Pt3PdTe8 (platinum palladium telluride) (No. 166), constrained to the Pt3PdSe8 lattice / rMS-RPBEl / theoretical bandgap: 0.0 eV
Ba2Sc2O5 (barium scandium oxide) (No. 123), under an applied pressure of 6 GPa / DFT-LDA / theoretical bandgap: 1.5 eV
D019 WCo3 (P63/mmc), +2.4% biaxial strain in the (0001) plane / HSE06 hybrid DFT / theoretical bandgap: 0.0 eV
PbSe (I4/mmm) / DFT-LDA / theoretical bandgap: 0.2 eV; vs lab value: PbSe (phase not stated): band gap 0.26 eV (298 K, direct, at L, optical absorption)
Mo-Pt-Ni compound Mo6PtNi2 (No. 164) / PBEsol+SOC / theoretical bandgap: 0.0 eV
Ni-Au compound NiAu4 (No. 139) / MS0 / theoretical bandgap: 0.0 eV
Ag2ZnSnS2Te2 (No. 1) / r2SCAN meta-GGA / theoretical bandgap: 0.0 eV
W3GaC2 (tungsten gallium carbide) (No. 194) / HSE06 hybrid DFT / theoretical bandgap: 0.0 eV
Mg2Cd2HgTe5 (Cm), -1% biaxial strain in the (001) plane / r2SCAN meta-GGA / theoretical bandgap: 1.4 eV
Nb-Cr-Fe compound Nb2Cr3Fe (No. 166) / DFT (PBEsol) / theoretical bandgap: 0.0 eV
Zn2GaAl3O8 (Cm) / HSE06@PBE / theoretical bandgap: 4.3 eV
Bi2Sb2O3 (R-3m) / HSE06+D3(BJ) / theoretical bandgap: 0.0 eV
Sn3Mg2Se2Te3 (Immm), +1.5% biaxial strain in the (001) plane, other dimensions held / HSE06 hybrid DFT / theoretical bandgap: 0.8 eV
Mg2AsN3 (No. 64), constrained to the Mg2PN3 lattice / HSE06 hybrid DFT / theoretical bandgap: 4.1 eV
Al3BP4 (No. 160) / rSCAN / theoretical bandgap: 1.4 eV
C16H11BrO (P21/c), at 2 GPa / rVV10 (remark: doubtful: the cell isn't fully relaxed) / theoretical bandgap: 1.7 eV